Computed values

ZnO (zinc(II) oxide), diffusion of interstitial Au, path: the lowest for long-range travel, charge +1
functional: HSE
remark: a rival form or path lies close; not checked against measurements
minimum eigenvalue of ΔPij = Pij(saddle) − ⟨Pij(ground state)⟩, averaged over orientations, P being the elastic dipole tensor (positive for expansion): -2.5 eV
middle principal value of the elastic dipole difference between the transition state and the orientational average of the ground state, positive for expansion: -0.2 eV
largest principal value of the saddle-point elastic dipole tensor relative to the orientationally averaged ground-state dipole tensor (positive for lattice expansion): 2.2 eV

NbSi2 (niobium disilicide) (P6_222), vacancy-mediated migration of Zn, substitutional on the Si site, paired with V_Si
functional: RPBE on r²SCAN geometries
remark: not checked against measurements
solute–vacancy binding energy (positive = attractive): 0.02 eV

hydroxylated monoclinic HfO2(-111), with 2.3 terminal OH and 2.3 bridging OH per nm², reaction O-H* + SiH(NMe2)3 → O-SiH(NMe2)2* + HNMe2 (first ligand exchange), A_cell = 1.31 nm²
functional: r²SCAN+rVV10
remark: this method missed its lab check on barriers; a higher saddle may lie on the way
E(TS) − E(adsorbed reactants): 0.44 eV
transition-state energy relative to the separated reactants: -0.87 eV

RhSi (rhodium silicide) (Pnma), free-standing 0.79 nm diameter [100] nanowire, 20 atoms per unit cell, composition Rh10Si10
functional: r²SCAN
remark: partly reconstructed from the ideal cut; another spin state competes
broadened density of states at the Fermi level (EF in the band gap): 0.0875 states/(eV atom)

Al4 As1 Sb3 (P-43m), B-for-Sb substitution, atomically ordered alloy, growth limit most favourable to defect formation, boron and antimony chemical potentials of -0.1 and -0.48 eV, respectively, measured from the elements
functional: r²SCAN+rVV10 with HSE06 band edges
remark: not checked against measurements
ΔEf(q = -2) with the Fermi energy at the VBM: 3.53 eV
defect formation energy E^f for a mid-gap Fermi level: 2.10 eV

bare Rh(111) surface, ordered monolayer of the phosphonic acid C2H7O3P (R-PO(OH)2 → RPO3H* + ½ H2, R = ethyl), surface density 4.02 molecules per nm², 1 in each cell
functional: rev-vdW-DF2
remark: this kind of calculation missed its lab check
ML thickness (top atom of uncoated substrate to top atom of film, leaving out H): 4.5 angstrom

ZrSiO4 (zirconium orthosilicate) (I4_1/amd), P-for-Si substitution neighboring an Y-for-Zr substitution, most stable configuration of each charge state
functional: DD-r²SCAN
remark: the supercell may bias an open shell's anisotropy; not checked against measurements
P_min (q = +1, EF at VBM), lowest principal value of the elastic dipole tensor Pij (P > 0 for expansion): 5.8 eV
middle eigenvalue of the elastic dipole tensor, charge state +1, EF at the valence band maximum (positive for lattice expansion): 10.2 eV
P1 in the +1 charge state for EF = Ev (elastic dipole principal values ordered P1 ≥ P2 ≥ P3, positive for dilatation of the crystal): 15.9 eV

alpha-Al2O3 (R-3c), F on O's site next to Ge on Al's site, charge +1, spin 1/2, about C1 symmetry, nucleus: O with 1 Ge at 1.88 Å and 3 Al at 1.89 to 2.05 Å, 1.88 Å from the atom with the most spin
functional: HSE
remark: this charge is never the stable one; the sign means little, as η is near 1
electric quadrupole interaction constant eQV_zz/h of O-17: 3.04 MHz
asymmetry of the EFG tensor: 0.92